β-silicon nitride, carbon-vacancy pair (C_Si–V_N), charge 0, spin 1/2, on the N site with 3 Si at a mean 1.73 Å, about Cs symmetry, nucleus: N with 1 C at 1.46 Å and 2 Si at 1.76 to 1.78 Å, 1.46 Å from the atom with the most spin, mean of 2 alike by r2SCAN on HSE06 geometries (remark: in a test radical the isotropic part was over 25% off the all-electron value) -> a_iso(¹⁴N) 2.42 MHz, axial part b of the ¹⁴N hyperfine interaction (A∥ = a_iso + 2b) 2.85 MHz
sinoite (disilicon dinitride oxide), nitrogen-hydrogen pair (N_O–H_i), charge -1, spin 1/2, about Cs symmetry, nucleus: N with 3 Si at 1.70 to 1.77 Å, 1.77 Å from the atom with the most spin, mean of 2 alike by DD-PBE0 on HSE06 geometries (remark: this charge is never the stable one) -> a_iso(¹⁴N) 22.2 MHz, axial part b of the ¹⁴N hyperfine interaction (A∥ = a_iso + 2b) 1.25 MHz, ¹⁴N nuclear quadrupole coupling constant -2.32 MHz, Voronoi spin population of the atom 0.051 electrons
hexagonal gallium nitride, nitrogen interstitial (N_i), charge 0, spin 1/2, about Cs symmetry, nucleus: N with 1 N at 1.34 Å and 2 Ga at 1.89 Å, part of the defect, 1.34 Å from the atom with the most spin by DD-PBE0 on HSE06 geometries -> a_iso(¹⁴N) 2.44 MHz, axial part b of the ¹⁴N hyperfine interaction (A∥ = a_iso + 2b) 12.0 MHz, ¹⁴N nuclear quadrupole coupling constant -5.21 MHz, Voronoi spin population of the atom 0.201 electrons
w-aluminum nitride, silicon incorporated on the aluminum sublattice (Si_Al), charge 0, spin 1/2, about Cs symmetry, nucleus: N with 1 Si at 1.80 Å and 3 Al at 1.90 to 1.94 Å, 1.8 Å from the atom with the most spin, mean of 2 alike by DD-PBE0 on HSE06 geometries (remark: this charge is never the stable one) -> a_iso(¹⁴N) 47.8 MHz, axial part b of the ¹⁴N hyperfine interaction (A∥ = a_iso + 2b) 2.31 MHz, ¹⁴N nuclear quadrupole coupling constant 0.92 MHz, Voronoi spin population of the atom 0.073 electrons
c-boron nitride, oxygen incorporated on the nitrogen sublattice (O_N), charge 0, spin 1/2, about Td symmetry, nucleus: N with 4 B at 1.56 Å, 2.92 Å from the atom with the most spin, mean of 24 alike by hybrid DFT (HSE06) (remark: this charge is never the stable one; may not be the lowest state of this charge; not fully relaxed; the cell is far too small for this state) -> a_iso(¹⁴N) 1.61 MHz, axial part b of the ¹⁴N hyperfine interaction (A∥ = a_iso + 2b) -0.04 MHz, ¹⁴N nuclear quadrupole coupling constant 0.05 MHz, Voronoi spin population of the atom 0.002 electrons, p-projected spin magnetization within the atom's PAW sphere -0.001 electrons